Calculated properties

compound; space group; case; theory; remark; result; observed
ordered CoGe0.5Si0.5; P4/mmm, no. 123; -; WC; -; "mean density of states in a window of roughly ±0.2 eV centred on EF 0.560 states/eV per atom; average Fermi velocity 3.585 10⁵ m/s; spin polarization near the Fermi level -16.00 %; maximum local spin moment 0.487 Bohr magnetons"; -
ordered W0.5Mo0.5Te2; -; two-dimensional (2D) nanosheet, biaxial strain ε∥ = +0.5%; optB86b-vdW; -; "energy relative to the unstrained structure 0.567 meV atom⁻¹; mean in-plane 2D stress (positive = tensile) 0.535 N/m"; -
6R-I2Pb; -; -; GLLB-SC; -; hole eff. mass (directional harmonic avg.) 0.869 mₑ; -
CdMoO6Te; P-421m, no. 113; (001) biaxial strain, ε = -1%; HSE06@PBE; -; calculated band gap 4.51 eV; unstrained CdMoO6Te (tetragonal, P-421m): band gap = 3.59 eV
Sn3Ge7C2; Cm; -; PET-OMAD-S (machine-learned potential); -; atomic volume 21.2 Å³ per atom; -
Si4TaTi3; Pmmm, no. 47; -; PBEsol; -; "length of lattice vector a 3.557 Å; b lattice parameter 4.310 Å; unit-cell edge length c 7.555 Å; theoretical density 6.263 g/cm^3; mean nearest-neighbour (NN) spacing 2.586 Å; shortest Ta nearest-neighbour distance 2.622 Å"; -
Hf3ZrO8; I-42m; -; PBE; -; average electron effective mass 0.86 mₑ; -
Cd2IP; R3m, no. 160; (0001) biaxial strain, ε = -0.75%; PBE+D3(BJ); without LO-TO splitting; highest-frequency Γ mode without LO–TO splitting 310 cm-1; -
Ti3NbSi8; C222; -; SCAN; -; mean density of states in a window of roughly ±0.4 eV centred on EF 0.263 states/eV per atom; -
NaO2Rh; Fd-3m, no. 227; -; PET-OMat-S (machine-learned potential); -; softest optical mode frequency at q = 0 (negative if unstable) 166.9 cm-1; -
Si2CGe; R3m; -; PBEsol; -; atomic volume 14.8 Å³ per atom; -
Cd3HgS3Se; P3m1, no. 156; -; HSE06; -; calculated band gap 1.27 eV; -
ordered Ga0.5Al0.5P; P-4m2, no. 115; (110) biaxial strain, ε = +2.4%; PBEsol; -; atomic volume 20.8 Å³ per atom; -
CNNbTa; P4/mmm, no. 123; -; PET-MAD-S 1.6 (machine-learned potential); -; softest optical mode frequency at q = 0 (negative if unstable) -165.0 cm-1; -
MoN3W2; Amm2, no. 38; (001) biaxial strain, ε = +2%; r2SCAN; -; "mean density of states in a window of roughly ±0.2 eV centred on EF 0.537 states/eV per atom; mean biaxial stress (tension positive) 14.85 GPa"; -
Pt2CdZn; P4/mmm; -; PBE; without LO-TO splitting; highest-frequency Γ mode without LO–TO splitting 200 cm-1; -
InKP2S7; C2, no. 5; -; RPBE+D3; -; calculated band gap 2.22 eV; -
MnNi6Pt; Fm-3m, no. 225; +0.75% [001] uniaxial strain; PBEsol; doubtful; spin polarization near the Fermi level -46.78 %; -
GaAl3Sb2As2; Pm; -; HSE06@PBE; -; calculated band gap 1.00 eV; -
Co2HfPdSi4; Pm, no. 6; -; r2SCAN; doubtful: it includes the strain energy of another functional's geometry; E_f -0.33 eV per atom; -
Mo2RuSi6; P-3m1, no. 164; -; PBEsol+SOC; -; calculated band gap 0.00 eV; -
wurtzite MgTe; -; +3% [1-100] uniaxial strain; PBEsol; -; "length of lattice vector a 4.651 Å; unit-cell edge length c 7.350 Å; theoretical density 3.744 g/cm^3; mean nearest-neighbour (NN) spacing 2.794 Å; shortest Mg nearest-neighbour distance 2.794 Å; distance from magnesium to the furthest atom in its first coordination sphere 2.810 Å"; unstrained MgTe (wurtzite, P63mc): a = 4.54, c = 7.39 Å (298 K), density = 3.86 g/cm³ (calculated density)
GeSi2O6; C2; on the lattice of SnSi2O6; r2SCAN; -; calculated minimum direct energy gap 5.131 eV; -
TiTa2NbN4; R3m; at 8 GPa; r2SCAN; -; mean density of states in a window of roughly ±0.2 eV centred on EF 0.406 states/eV per atom; -
ZrNb5N6; Cmmm; -; BLYP; -; mean density of states in a window of roughly ±0.4 eV centred on EF 0.473 states/eV per atom; -
AgBr6Cs2Sb; P4/mmm, no. 123; 33% unlike-species pairs, P4/mmm ordering; r2SCAN; -; mean density of states in a window of roughly ±0.4 eV centred on EF 0.108 states/eV per atom; -
ordered In0.5Al0.5P; P3m1, no. 156; -; GFN1-xTB (tight binding); -; atomic volume 23.8 Å³ per atom; -
Co3Ni2Si10; R-3m, no. 166; -2% [1-100] uniaxial strain; r2SCAN+rVV10; -; mean density of states in a window of roughly ±0.4 eV centred on EF 0.209 states/eV per atom; -
PtSi4Ta3; Pm, no. 6; (001) biaxial strain, ε = +1%; MACE-MPA-0 (machine-learned potential); doubtful: it relaxed to a cell whose proportions differ from the given one's by over 8%; "energy relative to the unstrained structure 1.272 meV atom⁻¹; mean biaxial stress (tension positive) 1.364 GPa"; -
ordered W0.5Mo0.5Zn6; R-3m, no. 166; (0001) biaxial strain, ε = -1.5%; PBE; -; total magnetic moment per atom 0.03 μB/atom; -
AgCu5Sn2; Pm, no. 6; +2.4% [001] uniaxial strain; LDA; -; "mean density of states in a window of roughly ±0.2 eV centred on EF 0.247 states/eV per atom; energy relative to the unstrained structure 1.500 meV atom⁻¹; uniaxial stress (+ tensile, − compressive) 1.530 GPa"; -
CdO4Sn2Zn; Amm2, no. 38; -; HSE06; -; calculated minimum direct energy gap 1.582 eV; -